First-principles data

crystal  space group  system  theory  remark  ¹¹⁵In isotropic hyperfine constant [MHz]  anisotropic ¹¹⁵In hyperfine interaction constant b (A∥ = a + 2b) [MHz]
bixbyite In2O3  Ia-3  Zr on In's site next to interstitial F, charge +1, spin 1/2, on the In site with 6 O at a mean 2.19 Å, about C1 symmetry, nucleus: In with 6 O at 2.11 to 2.33 Å, 2.33 Å from the atom with the most spin  HSE06 hybrid DFT  a lower, rearranged state exists; the isotropic part lacks core polarization  -38.6  -1.33